DFT results

Task: estimate the HSE06 ΔSCF on r²SCAN geometries result for the Sb_N defect in beta-Si3N4 (charge 0, on the N site with 3 Si at 1.73 to 1.74 Å, atom: N with 3 Si at 1.76 Å, 4.8 Å from the defect) (remark: such values missed their lab check).
Answer: ΔE_B(N 1s) relative to the same site in the perfect lattice 0.34 eV and N 1s BE shift referenced to the mean over N sites in the pristine host 0.44 eV